orthorhombic Be₃Ge₂SiAs₆ [Pna2₁]
functional: r²SCAN+rVV10
G-modulus: 60 GPa
Young's modulus: 144 GPa

monoclinic Ba₂NiPtO₆ [P2₁/m]
functional: r²SCAN+U
ΔEf: -1.84 eV/atom